First-principles data

formula & system & theory & remark & result \\
\hline
the reaction Ru(CH3)Cp(CO)2* + H* → RuCp(CO)2* + CH4* on Ru(0001) precovered with 10.1 H per nm² & 1.59 nm² cell & rev-vdW-DF2 & the search may have missed a lower arrangement of the layer & transition-state Ru–C bond length for the bond being broken 2.27 angstrom; C···H distance in the TS geometry (bond making) 1.62 angstrom; abs(ν$_{imag}$) at the TS, rigid slab 502 cm^-1; Bader charge on the adsorbate in the transition state (net) -0.62 e; ZPE(TS) − ZPE(reactant state) -0.07 eV \\
reaction Ru(chd)(CO)* → Ru(CO)* + chd* on Al/Ru-terminated RuAl(110) & chd: 1,3-cyclohexadiene & rev-vdW-DF2 & the saddle has no imaginary mode on a rigid slab; close to its periodic image, so may depend on the cell's size; DFT didn't follow the whole path & transition-state Ru–C bond length for the bond being broken 2.90 angstrom; Bader charge on the adsorbate in the transition state (net) -1.71 e; ZPE(TS) − ZPE(reactant state) -0.01 eV \\